Sr2Ag2AsPO8 (Amm2) / r2SCAN meta-GGA / effective mass of electrons 0.41 mₑ
Rh3Ga intermetallic (Fmmm) / HSE06 hybrid DFT / V/N 13.6 Å^3/atom